1. FeCoS4 (P21/c): HSE06 computed band gap 0.55 eV
2. W4FeIr5 (P4/mmm): r2SCAN mean Bader charge (W) 0.93 e, mean Bader charge (Fe) 0.73 e, mean Bader charge (Ir) -0.89 e
3. Zn4Pd2Sc3 (C2/m): r2SCAN mean Bader charge (Sc) 1.53 e, mean Bader charge (Pd) -1.07 e, mean Bader charge (Zn) -0.61 e
4. K5NpS6 (C2/m): r2SCAN+rVV10 energy above hull 122 meV/atom, cohesive energy 3.65 eV/atom, density 3.05 g/cm³, formation energy with spin-orbit coupling -1.344 eV/atom
5. C4H6HgN8 (I41/a): r2SCAN+rVV10 density 3.00 g/cm³
6. IrLaPH (P4/nmm): r2SCAN formation energy -1.05 eV per atom
7. AgRu3Y4 (P4/mmm): r2SCAN electrons per atom (filled shells, Y 4d) 2.1, band centre from the Fermi level (filled shells, Y 4d) -1.86 eV, electrons per atom (filled shells, Ru 4d) 7.5, band centre from the Fermi level (filled shells, Ru 4d) -1.58 eV, electrons per atom (filled shells, Ag 4d) 9.8, band centre from the Fermi level (filled shells, Ag 4d) -5.23 eV
8. PtY6As2Se3 (C2/m): r2SCAN colour CIELAB (L*) 55, colour CIELAB (a*) 2, colour CIELAB (b*) -6, colour CIELAB (C*) 7
9. InAuAg4 (C2/m): r2SCAN resistivity times mean free path along worst axis 10.7 ×10⁻¹⁶ Ω m²
10. Pt2La (P6/mmm): r2SCAN resistivity times mean free path along worst axis 20.8 ×10⁻¹⁶ Ω m², spin polarisation of current 11 %
11. SbNS (P21/c): r2SCAN+rVV10 electrons per atom (filled shells, Sb 5s) 1.8, band centre from the valence band top (filled shells, Sb 5s) -8.33 eV, electrons per atom (filled shells, Sb 5p) 2.4, band centre from the valence band top (filled shells, Sb 5p) -2.75 eV, electrons per atom (filled shells, N 2p) 3.0, band centre from the valence band top (filled shells, N 2p) -6.55 eV
12. MnZr2 (P-3m1): r2SCAN wavelength (dip in reflectance) 430 nm, reflectance (dip in reflectance) 52 %
13. RbSc3O5 (Pnma): r2SCAN formation energy -3.47 eV per atom
14. KLiY2Se4 (Cmcm): r2SCAN+rVV10 formation energy -1.99 eV per atom
15. V4GeC2 (R-3m): r2SCAN mean Bader basin volume (V) 10.1 Å³, mean Bader basin volume (Ge) 18.4 Å³, mean Bader basin volume (C) 10.6 Å³
16. ordered Cs0.5Rb0.5CaP (P4mm): r2SCAN+rVV10 shifted to the HSE06 gap computed onset above band gap 0.49 eV, onset of direct absorption at 10 per μm 2.99 eV, direct absorption at 589 nm 0.00 per μm, efficiency of an ideal solar cell 0.5 μm thick by direct absorption 5.8 %